Q: What does DFT (PBEsol) give for Au_6 on monolayer h-BN (unreacted with the surface) (remark: the same calculation in r2SCAN+rVV10 missed its lab check)?
A: The energy of the heaped or upright form less the flat-lying form is -0.29 eV.

Q: What does DFT (r2SCAN) give for a substitutional chlorine impurity (Cl_O) in amorphous In-Ga-Zn-O of composition In:Ga:Zn = 2:3:1 (at an O site originally bonded to Ga at 1.83 Å, In at 2.01 Å, In at 2.33 Å, Fermi level at the conduction band minimum, against ½Cl2 and ½O2) (remark: a learned potential made the glass; not checked against measurements; one site in one model)?
A: The formation energy in charge state +1 is 2.07 eV.

Q: What does DFT (r2SCAN) give for wurtzite-structure AlN containing 4.17 at.% lithium and 4.17 at.% vanadium relative to total cations (stress-free, one quasi-random Al44Li2V2N48 cell)?
A: The static relative permittivity εr normal to c at constant strain is 8.60 and the clamped static relative permittivity along the c axis is 10.60.

Task: estimate the r2SCAN + T-matrix and Boltzmann transport result for phosphorus replacing oxygen in corundum-type Ga2O3 (charge -1, no free-carrier scattering, 1e20 defects/cm³) (remark: this method missed its lab check on dopants that give free carriers; the defect's scattering is probably a little low).
Answer: 300 K lattice thermal conductivity k⊥c 12.4 W/(m·K) and phonon thermal conductivity parallel to the c-axis at T = 300 K 13.3 W/(m·K)

Q: What does RPBE give for Ag solute atom at a CSL interface of Cu(111) and Ru(0001) (one solute atom per 0.72 nm², matched at 13:12 surface cells, rotated by 16.1°, Ru strained by -2.7% and -2.7%) (remark: the same calculation in r2SCAN missed its lab check; an idealized interface, with no sites tried inside the Ru; the conductor would break within itself first)?
A: The Rice-Wang strengthening energy per solute atom (positive = strengthening, negative = embrittling), solute remaining on the Cu surface is -0.42 eV.

Q: What does r2SCAN+rVV10//rev-vdW-DF2 give for the reaction Ru(chd)(CO)3* → Ru(CO)3* + chd* on Ru(0001) precovered with 7.5 O per nm² (1.59 nm² cell, chd: 1,3-cyclohexadiene) (remark: the same calculation in rev-vdW-DF2 missed its lab check on clean surfaces' barriers; only an estimate, as no saddle converged)?
A: The activation energy (Ea) relative to the adsorbed reactant state is 2.69 eV and the transition-state energy referenced to the vapor-phase reactant is -0.38 eV.

Q: What does transition-state theory on HSE06-D3(BJ)//r2SCAN+rVV10 give for RuO4 adsorbed on dimerized Si(100)-(2×1) surface saturated with one H atom per dimer atom (1.18 nm² cell, gas at 10 Pa) (remark: not checked against measurements; a lower, reacted state exists; an electron probably moves on adsorption)?
A: The log10 of the fractional coverage of physisorbed or chemisorbed intact molecules in equilibrium with the gas at 250 °C, not counting reactions is -8.6.

Task: estimate the DFT (r2SCAN) result for a free-standing (0001) slab, 0.43 nm thick, of hexagonal TaN [P-6m2] (3 atomic layers, both faces Ta-terminated) (remark: this method missed its lab check on elements' work functions; magnetic here, unlike the bulk, perhaps spuriously).
Answer: work function Φ 4.99 eV